Calculated properties

Calculations on GaAs doped with Ge to 1×10¹³ cm⁻³ at a strain of +0.6% with VASP (r2SCAN) yield an E_bind of 24.7 meV, a r_rms of 3.82 nm and a freeze-out temperature Tf of 32.9 K.